DFT results

DFT-LDA gives the (110) surface of monoclinic VMoNi4 (C2/m) (9.8 Å slab) a near-Fermi-level density of states (DOS, window half-width ≈ 0.2 eV) of 1.013 states/eV per atom.

DFT (PBEsol) predicts that the (10-10) surface of hcp Ru (P63/mmc) (11.8 Å film) has a near-Fermi-level density of states (DOS, window half-width ≈ 0.2 eV) of 1.208 states/eV per atom.

DFT (PBE) gives the (11-20) surface of CoAl (R-3m) (6.8 Å film) a near-Fermi-level density of states (DOS, window half-width ≈ 0.2 eV) of 0.981 states/eV per atom, a spin polarisation of the electronic states near the Fermi level of -39.11 % and a maximum site-projected spin moment of 1.123 μB.

r2SCAN meta-GGA predicts that a (100) surface slab of Al2Cu (≈13 Å thick, Cu → Ir substitution at the outermost Cu sites) has a near-Fermi-level density of states (DOS, window half-width ≈ 0.2 eV) of 0.358 states/eV per atom.

DFT (PBEsol) predicts that the (001) surface of fcc titanium (8.2 Å slab) has a near-Fermi-level density of states (DOS, window half-width ≈ 0.2 eV) of 1.656 states/eV per atom.

WC gives a (0001) surface slab of elemental antimony (≈11 Å thick, Sb → As substitution at the outermost Sb sites) (remark: doubtful) a near-Fermi-level density of states (DOS, window half-width ≈ 0.2 eV) of 0.165 states/eV per atom.

r2SCAN meta-GGA gives the (11-20) surface of rhombohedral CuZn (R-3m) (7.9 Å slab) (remark: doubtful) a near-Fermi-level density of states (DOS, window half-width ≈ 0.2 eV) of 0.276 states/eV per atom.

optB86b-vdW gives trigonal ZrSeTe (P3m1) a near-Fermi-level density of states (DOS, window half-width ≈ 0.2 eV) of 0.260 states/eV per atom and an average Fermi velocity of 4.236 10⁵ m/s.

DFT (PBEsol) gives the (11-20) surface of hexagonal AgIn (P-6m2) (9.5 Å slab) (remark: doubtful) a near-Fermi-level density of states (DOS, window half-width ≈ 0.2 eV) of 0.345 states/eV per atom.

revPBE predicts that a (001) surface slab of metallic lead (≈7 Å thick, Pb → Bi substitution at the outermost Pb sites) has a near-Fermi-level density of states (DOS, window half-width ≈ 0.2 eV) of 0.638 states/eV per atom.

BLYP predicts that the (0001) surface of C40 VSi2 (P6422) (12.6 Å film) has a near-Fermi-level density of states (DOS, window half-width ≈ 0.2 eV) of 0.601 states/eV per atom, a spin polarisation of the electronic states near the Fermi level of -6.49 % and a maximum site-projected spin moment of 1.115 μB.

WC gives an atomically thin sheet of trigonal zirconium(IV) telluride (P-3m1) (layer count 2) a near-Fermi-level density of states (DOS, window half-width ≈ 0.2 eV) of 0.323 states/eV per atom.